Calculated properties

Fe3Co4Ge (P4/mmm), at 2 GPa | PBEsol+DMFT | largest long-lived d-shell local moment in the paramagnetic state: 2.531 μB | maximum short-time (τ = 0) d-shell moment: 2.753 μB